Calculated properties

Crystal & Case & Theory & Remark & log10 of the molecular desorption rate constant in s⁻¹ at 150 °C \\
\hline
amorphous SiO$_2$ with 4.1 OH/nm² & methoxo(methyl)bis(methylcyclopentadienyl)hafnium adsorbed on a full inhibitor layer of (dimethylamino)trimethylsilane (bound by SiMe3(NMe2) + H* → SiC3H9* + C2H7N; 2.8 per nm²), 1.45 nm² of surface per supercell & transition-state theory on r2SCAN+rVV10 & not checked against measurements; one patch of a glass that a learned potential made; the slab has a lower form; with estimated vibrations & 11.7 \\